Simulation summary

aqueous Ge-O scission with HF2⁻ as the etching species (Ge(OH)3-OGe(OH)3 cluster for GeO2) (6 additional explicit H₂O, etchant at 1 mol L⁻¹, associative reaction path) was studied in ωB97M-V/SMD//B3LYP-D4 (remark: this method missed its lab check), where its Gibbs free energy barrier at 25 °C (largest rise from the reactants or any preceding minimum) equals 21.9 kJ/mol, its base-10 logarithm of the per-bond Eyring rate in s⁻¹ at 25 °C and an etchant concentration of 1 mol L⁻¹ equals 9.0 and its common logarithm of the per-bond second-order rate constant k2 in L mol⁻¹ s⁻¹ (Eyring theory, 25 °C, infinite dilution) equals 9.0.
An ordered monolayer of the carboxylic acid C12H22O2 (R-COOH → RCOO* + ½ H2, R = undec-10-enyl) on bare (110) surface of NiAl (coverage 4.33 molecules nm⁻², 1 per surface cell) was studied in optB88-vdW on rev-vdW-DF2 geometries (remark: not checked against measurements), where its energy change per molecule on reaction of the gas with the uncoated surface (negative if energy is released) equals -2.87 eV.
Within PW6B95-D3(BJ)//ωB97X-D3(BJ), the reactant complex of the gas-phase abstraction Ni(dmap)2 + CH3 → Ni(CH3N(CH3)CHCH(CH3)O)(dmap) + CH4 (doublet; dmap: 1-dimethylamino-2-propoxide) (remark: not checked against measurements) is found to have a ΔH(298 K) relative to separated reactants of -12.0 kJ/mol.
Within HSE06 on r²SCAN geometries, an O atom (bonded to 1 Ga and 3 Zn; 3.27 Å from the defect) at an O vacancy holding two H (charge +2; as one H on metal and a hydroxyl; the missing O was bonded to 2 Ga and 1 Zn; nearest metals Ga at 1.9 Å, Ga at 1.9 Å, Ga at 2.9 Å, Zn at 3.0 Å and Zn at 3.3 Å) in amorphous Ga-Zn oxide (Ga:Zn = 1:2) (remark: such values missed their lab check; a learned potential made the glass) is found to have a NQCC C_Q for ¹⁷O of 1.56 MHz.